Ba3Ca [P4/mmm] by DFT-r2SCAN → first-neighbor distance r(Ba–Ca) 4.17 angstrom, NN Ba–Ba separation 4.38 angstrom
orthorhombic La<sub>2</sub>CrO<sub>5</sub> [Pnma] by r2SCAN+U → B/G ratio 2.17, longitudinal wave velocity 5.75 km s⁻¹, v<sub>t</sub> 3.08 km s⁻¹, average acoustic velocity 3.44 km s⁻¹, Debye characteristic temperature 414 K, minimum lattice thermal conductivity 1.1 W/(m K)
rhombohedral Ta<sub>2</sub>V<sub>3</sub>Ga [R-3m] by DFT-r2SCAN → intensity reflection coefficient at 450 nm 53 %, intensity reflection coefficient at 550 nm 60 %, intensity reflection coefficient at 633 nm 59 %, intensity reflection coefficient at 650 nm 59 %
cubic Cr<sub>2</sub>SnTe<sub>4</sub> [Fd-3m] by r2SCAN+rVV10 → DOS at E<sub>F</sub> with SOC 0.58 per eV per atom
cubic Ta<sub>6</sub>NiRu [Pm-3] by DFT-r2SCAN → principal EFG component V<sub>zz</sub> at the Ta site 24.0 ×10²¹ V/m², tantalum electric field gradient (EFG) asymmetry parameter 0.70, Ta quadrupolar coupling constant C<sub>Q</sub> (absolute value) 1837 MHz, highest NQR transition frequency for Ta 373 MHz, principal EFG component V<sub>zz</sub> at the Ni site 0.00 ×10²¹ V/m², principal EFG component V<sub>zz</sub> at the Ru site 0.00 ×10²¹ V/m²
Cd4Te3Se [P-43m] by r2SCAN+rVV10 → electron density-of-states effective mass 0.094 m₀, effective density of states in the conduction band at 300 K 7.2e+17 per cm³, gap to the next-higher conduction band 1.78 eV, effective mass (holes) 0.63 m₀, hole density-of-states effective mass 1.8 m₀, hole effective density of states (Nv) at 300 K 6e+19 per cm³
monoclinic ZnSiAsP [Cc] by DFT-r2SCAN → E(VB) − E(VB−1) 0.09 eV
cubic Ba<sub>2</sub>RuNbO<sub>6</sub> [Fm-3m] by DFT-r2SCAN → principal EFG component V<sub>zz</sub> at the Ba site 0.00 ×10²¹ V/m², principal EFG component V<sub>zz</sub> at the Ru site 0.00 ×10²¹ V/m², principal EFG component V<sub>zz</sub> at the Nb site 0.00 ×10²¹ V/m², principal EFG component V<sub>zz</sub> at the O site 5.64 ×10²¹ V/m², oxygen electric field gradient (EFG) asymmetry parameter 0.00, O quadrupolar coupling constant C<sub>Q</sub> (absolute value) 3.49 MHz